Calculated properties

BInN2 in P-6m2, #187
functional: r2SCAN
remark: doubtful: it includes the strain energy of another functional's geometry
formation energy: 1.1 eV per atom

Si4Ta3Ti in Pm-3m, #221
functional: PBE
formation energy: -0.2 eV per atom